Simulation summary

- tetragonal YTiSi (P4/nmm): r2SCAN+rVV10 density 4.45 g cm⁻³, formation energy ΔEcp relative to the most competing phases -32 meV/atom, cohesive energy Ec 5.45 eV/atom, electronic density of states at the Fermi level N(EF) 0.40 per eV per atom
- tetragonal Ga2SnTe (I-42d): r2SCAN density 5.35 g cm⁻³, formation energy ΔEcp relative to the most competing phases 36 meV/atom, cohesive energy Ec 2.99 eV/atom
- tetragonal Zr6CN2 (P42/mnm): r2SCAN density 6.58 g cm⁻³, formation energy ΔEcp relative to the most competing phases 19 meV/atom, cohesive energy Ec 6.86 eV/atom, electronic density of states at the Fermi level N(EF) 0.48 per eV per atom
- tetragonal Fe3Ni4Ga (I4/mmm): r2SCAN density 8.61 g cm⁻³, formation energy ΔEcp relative to the most competing phases 24 meV/atom, cohesive energy Ec 4.58 eV/atom, electronic density of states at the Fermi level N(EF) 0.51 per eV per atom